Computed values

Task: estimate the r2SCAN result for an O atom (bonded to 3 In and 1 Zn; 3.24 Å from the defect) at interstitial H (charge +1; as a hydroxyl; nearest metals Zn at 2.4 Å, Zn at 2.5 Å, Zn at 2.7 Å, In at 3.1 Å and Ga at 3.4 Å) in a-InGaZnO₄ (low density, 5.53 g/cc) (remark: such values missed their lab check; a learned potential made the glass; includes a lasting rearrangement of the glass).
Answer: quadrupole coupling C_Q of ¹⁷O -3.04 MHz and field-gradient asymmetry η 0.69